DFT results

When AgCl (Fm-3m) is measured, the formation enthalpy is -127.07 kJ/mol (298.15 K). Calculations on B1 silver(I) chloride (starting from the halite prototype) with GGA-PBEsol (remark: doubtful: it includes the strain energy of another functional's geometry) yield an enthalpy of formation of -0.41 eV/atom.

Calculations on Na$_{2}$CaCo$_{2}$F$_{8}$ (R$\bar{3}$m) with PBE+U yield an enthalpy of formation of -2.88 eV/atom.

With GGA-PBEsol, we obtain for Li2VBiO6 (R3) an enthalpy of formation of -1.77 eV/atom.

Calculations on LaTiNO$_{2}$ (Pmma) with GGA-PBEsol (remark: doubtful: it includes the strain energy of another functional's geometry) yield an enthalpy of formation of -2.81 eV/atom.